Formula; System; Method; Remark; Transition level below conduction band (+1/0) [eV]; Transition level below conduction band (0/-1) [eV]; Transition level above valence band (+1/0) [eV]; Transition level above valence band (0/-1) [eV]
N on O's site in amorphous InGaZnO4; at an O site originally bonded to Ga at 1.85 Å, Zn at 2.05 Å, In at 2.16 Å, In at 2.55 Å; HISS; "a learned potential made the glass; not checked against measurements, and a related check on crystals missed; a single hole may be bound too weakly; one site in one model"; 1.47; 1.04; 1.80; 2.23